Calculated properties

Calculations on 2H-WS2 (P63/mmc) with Mo on 4.17% of the W sites (7.7×10²⁰ cm⁻³) (bulk layered crystal, periodic array of neutral dopants, at the undoped r2SCAN+rVV10 lattice, no spin-orbit coupling) with LAK on r2SCAN+rVV10 geometries (remark: not checked against measurements) yield a free carriers per dopant in the host bands of 0.00.
With LAK on r2SCAN geometries, we obtain for Sb-substituted GaN (P63mc, N-site dopant fraction 2.78%, dopant concentration 1.2×10²¹ cm⁻³) (periodic array of neutral dopants, at the undoped r2SCAN lattice, no spin-orbit coupling) (remark: not checked against measurements) a free carriers per dopant in the host bands of 0.00.
With LAK on r2SCAN geometries, we obtain for N-doped InAs (F-43m, 5.6×10²⁰ cm⁻³, 3.12% of As sites substituted) (periodic array of neutral dopants, at the undoped r2SCAN+rVV10 lattice, no spin-orbit coupling) (remark: not checked against measurements) a free carriers per dopant in the host bands of 0.00.
With TASK on r2SCAN+rVV10 geometries, we obtain for Te-substituted 2H-MoS2 (P63/mmc, 1% of S replaced, N_Te = 3.7×10²⁰ cm⁻³) (bulk layered crystal, periodic array of neutral dopants, at the undoped r2SCAN+rVV10 lattice, no spin-orbit coupling) (remark: not checked against measurements) a free carriers per dopant in the host bands of 0.00.
Calculations on GaSb (F-43m) with In on 3.12% of the Ga sites (5.5×10²⁰ cm⁻³) (periodic array of neutral dopants, at the undoped r2SCAN+rVV10 lattice, no spin-orbit coupling) with r²SCAN (remark: not checked against measurements) yield a free carriers per dopant in the host bands of 0.00.
With r²SCAN, we obtain for MgZnO2 (Pmc21) with Sb on 12.5% of the Mg sites (2.6×10²¹ cm⁻³) (ordered alloy, periodic array of neutral dopants, at the undoped r2SCAN lattice, site symmetry m, no spin-orbit coupling) (remark: not checked against measurements; the host is distorted throughout the cell; another form is close in energy, and other methods may prefer it; one dopant per cell can't show mixed charge states) a free carriers per dopant in the host bands of 0.00.
With HSE06 on r2SCAN geometries, we obtain for rutile GeO2 (P42/mnm) with Hf/(Hf+Ge) = 4.17% (1.5×10²¹ cm⁻³) (periodic array of neutral dopants, at the undoped r2SCAN lattice, no spin-orbit coupling) (remark: not checked against measurements) a free carriers per dopant in the host bands of 0.00, a calculated E_g (undoped host) of 3.720 eV and a calculated E_g between filled and empty bands (doped supercell, sampled k-points) of 3.939 eV.
Calculations on β-Ga2O3 (C2/m) containing As_Ga defects at 6.3×10²⁰ cm⁻³ (1.67% of all Ga sites) (periodic array of neutral dopants, site beside 6 O, at the undoped r2SCAN lattice, site symmetry m, no spin-orbit coupling) with r²SCAN (remark: not checked against measurements; another form is close in energy, and other methods may prefer it; one dopant per cell can't show mixed charge states) yield a free carriers per dopant in the host bands of 0.00.
Calculations on the F-43m phase of InP with Al-for-In substitution at 6.25% of the In positions (doping level 1.2×10²¹ cm⁻³) (periodic array of neutral dopants, at the undoped r2SCAN+rVV10 lattice, no spin-orbit coupling) with TASK on r2SCAN geometries (remark: not checked against measurements) yield a free carriers per dopant in the host bands of 0.00.
With r²SCAN, we obtain for AlP (F-43m) with C on 3.12% of the Al sites (7.6×10²⁰ cm⁻³) (periodic array of neutral dopants, at the undoped r2SCAN lattice, no spin-orbit coupling) (remark: not checked against measurements; one dopant per cell can't show mixed charge states) a free carriers per dopant in the host bands of 0.00.
With r²SCAN, we obtain for rutile GeO2 (P42/mnm) with Ce on 6.25% of the Ge sites (2.2×10²¹ cm⁻³) (periodic array of neutral dopants, at the undoped r2SCAN lattice, site symmetry mmm, no spin-orbit coupling) (remark: not checked against measurements; another form is close in energy, and other methods may prefer it) a free carriers per dopant in the host bands of 0.00.
With LAK on r2SCAN geometries, we obtain for P-doped InAs (F-43m, 2.8×10²⁰ cm⁻³, 1.56% of As sites substituted) (periodic array of neutral dopants, at the undoped r2SCAN+rVV10 lattice, no spin-orbit coupling) (remark: not checked against measurements) a free carriers per dopant in the host bands of 0.00.
With LAK on r2SCAN geometries, we obtain for P6_3mc AlN with a substitutional C_Al concentration of 6.7×10²⁰ cm⁻³ (1.39% of Al sites) (periodic array of neutral dopants, at the undoped r2SCAN lattice, site symmetry m, no spin-orbit coupling) (remark: not checked against measurements; another form is close in energy, and other methods may prefer it; one dopant per cell can't show mixed charge states) a free carriers per dopant in the host bands of 0.00.
Calculations on heavily oxygen-doped 4H-SiC (P6_3mc) with 1.56% carbon-site substitution (7.6×10²⁰ cm⁻³) (periodic array of neutral dopants, site beside 4 Si (quasi-cubic), at the undoped r2SCAN lattice, site symmetry m, no spin-orbit coupling) with HSE06 on r2SCAN geometries (remark: not checked against measurements; another form is close in energy, and other methods may prefer it; one dopant per cell can't show mixed charge states) yield a free carriers per dopant in the host bands of 0.00.
With TASK on r2SCAN geometries, we obtain for MgZnO2 (space group 26, Pmc2₁) with an Ge concentration of 6.6×10²⁰ cm⁻³ on Mg sites (3.12% of them) (ordered alloy, periodic array of neutral dopants, at the undoped r2SCAN lattice, no spin-orbit coupling) (remark: not checked against measurements; one dopant per cell can't show mixed charge states) a free carriers per dopant in the host bands of 0.00.
Calculations on InGaZnO4 (space group R3m) doped with 1.4×10²¹ cm⁻³ S on 2.78% of the O sites (crystal with Ga and Zn in separate layers, periodic array of neutral dopants, site beside 1 Ga and 3 Zn, at the undoped r2SCAN lattice, site symmetry m, no spin-orbit coupling) with HSE06 on r2SCAN geometries (remark: not checked against measurements; another form is close in energy, and other methods may prefer it) yield a free carriers per dopant in the host bands of 0.00 and a calculated E_g between filled and empty bands (doped supercell, sampled k-points) of 2.603 eV.
Calculations on O-doped AlAs (F-43m, 6.8×10²⁰ cm⁻³, 3.12% of As sites substituted) (periodic array of neutral dopants, at the undoped r2SCAN lattice, site symmetry 3m, no spin-orbit coupling) with LAK on r2SCAN geometries (remark: not checked against measurements; one dopant per cell can't show mixed charge states) yield a free carriers per dopant in the host bands of 0.00.
Calculations on Tl-doped GaAs (F-43m, 6.9×10²⁰ cm⁻³, 3.12% of Ga sites substituted) (periodic array of neutral dopants, at the undoped r2SCAN lattice, no spin-orbit coupling) with r²SCAN (remark: not checked against measurements) yield a free carriers per dopant in the host bands of 0.00.
Calculations on 3C-SiC (F-43m) with Tl on 1.56% of the Si sites (7.6×10²⁰ cm⁻³) (periodic array of neutral dopants, at the undoped r2SCAN lattice, no spin-orbit coupling) with LAK on r2SCAN geometries (remark: not checked against measurements; one dopant per cell can't show mixed charge states) yield a free carriers per dopant in the host bands of 0.00.
With LAK on r2SCAN geometries, we obtain for As-substituted GaN (P63mc, N-site dopant fraction 2.78%, dopant concentration 1.2×10²¹ cm⁻³) (periodic array of neutral dopants, at the undoped r2SCAN lattice, no spin-orbit coupling) (remark: not checked against measurements) a free carriers per dopant in the host bands of 0.00.
Calculations on the F-43m phase of BAs with O-for-As substitution at 3.12% of the As positions (doping level 1.1×10²¹ cm⁻³) (periodic array of neutral dopants, at the undoped r2SCAN lattice, site symmetry mm2, no spin-orbit coupling) with LAK on r2SCAN geometries (remark: not checked against measurements; another form is close in energy, and other methods may prefer it; one dopant per cell can't show mixed charge states) yield a free carriers per dopant in the host bands of 0.00.
With TASK on r2SCAN+rVV10 geometries, we obtain for Cl-substituted 2H-MoS2 (P63/mmc, 1% of S replaced, N_Cl = 3.7×10²⁰ cm⁻³) (bulk layered crystal, periodic array of neutral dopants, at the undoped r2SCAN+rVV10 lattice, site symmetry m, no spin-orbit coupling) (remark: not checked against measurements; another form is close in energy, and other methods may prefer it; one dopant per cell can't show mixed charge states) a free carriers per dopant in the host bands of 0.00.
Calculations on Zn2SnO4 (P4122) with Si on 12.5% of the Sn sites (1.5×10²¹ cm⁻³) (periodic array of neutral dopants, at the undoped r2SCAN lattice, no spin-orbit coupling) with LAK on r2SCAN geometries (remark: not checked against measurements) yield a free carriers per dopant in the host bands of 0.00.
With TASK on r2SCAN geometries, we obtain for In2O3 in the Ia-3 structure with 1.56% substitution of In by Lu (4.8×10²⁰ cm⁻³) (periodic array of neutral dopants, site beside 6 O, at the undoped r2SCAN lattice, site symmetry 2, no spin-orbit coupling) (remark: not checked against measurements; another form is close in energy, and other methods may prefer it) a free carriers per dopant in the host bands of 0.00.